DFT results

## regular Si-Si bond with added 2 H near the interface of Si4O5N2 on Si(001), d_int = 1.0 Å (in Si, from interface #1)
DFT-HSE06 results
remark: one site in one model; not checked against measurements
binding energy (positive if bound) relative to 2 separate atoms of interstitial H 5.5 Å into the Si (Fermi level at the VBM of Si): 1.46 eV
binding energy (positive if bound) relative to 2 separate atoms of interstitial H 5.5 Å into the Si (Fermi level at mid-gap of Si): 2.57 eV
binding energy (positive if bound) relative to 2 separate atoms of interstitial H 5.5 Å into the Si (Fermi level at the CBM of Si): 2.52 eV